{"formula": "zirconium at the coincidence interface of rhodium (111) with silicon-terminated 3C-SiC(111)", "case": "one solute atom per 0.75 nm², with SiC strained 0.7% and 0.7% to fit a 4:3 surface-cell match at 30° rotation", "xc": "DFT-r2SCAN", "remark": "not checked against measurements; an idealized interface, with no sites tried inside the SiC; the conductor would break within itself first; includes a transfer of charge that parted faces wouldn't have", "free-surface segregation energy of a solute from a substitutional site in bulk Rh to the SiC fracture surface (negative if bound) [eV]": 2.20}
{"formula": "P at the coincidence interface of Rh(111) with Ti(0001)", "case": "one solute atom per 1.00 nm², matched at 16:13 surface cells, rotated by 13.9°, Ti strained by 1.6% and 1.6%", "xc": "DFT-r2SCAN", "remark": "not checked against measurements; an idealized interface, with no sites tried inside the Ti; the conductor would break within itself first", "segregation energy E_seg^surf for the Ti free surface exposed by fracture, measured from a substitutional bulk Rh site (< 0 if bound) [eV]": -1.80}
{"formula": "In solute atom at the Σ3 (112) symmetric tilt grain boundary about [1-10] in fcc Rh", "case": "1 solute atom per 0.71 nm²", "xc": "DFT-r2SCAN", "remark": "not checked against measurements", "surface segregation energy from a substitutional site in bulk Rh, solute left at its as-cleaved site (negative if bound) [eV]": -0.92}